Simulation summary

With DFT (r2SCAN), we obtain for Cu<sub>3</sub>VSe<sub>2</sub>S<sub>2</sub> (No. 35) a rms displacement at 298 K (Se, a) of 0.092 Å, a rms displacement at 298 K (Se, b) of 0.103 Å, a rms displacement at 298 K (Se, c) of 0.098 Å, a rms displacement at 298 K (S, a) of 0.100 Å, a rms displacement at 298 K (S, b) of 0.093 Å and a rms displacement at 298 K (S, c) of 0.098 Å.

Calculations on pyroxene CaMnGe<sub>2</sub>O<sub>6</sub> with r2SCAN+U yield a rms displacement at 298 K (Ge, a) of 0.066 Å, a rms displacement at 298 K (Ge, b) of 0.075 Å, a rms displacement at 298 K (Ge, c) of 0.069 Å, a rms displacement at 298 K (O, a) of 0.087 Å, a rms displacement at 298 K (O, b) of 0.095 Å and a rms displacement at 298 K (O, c) of 0.088 Å.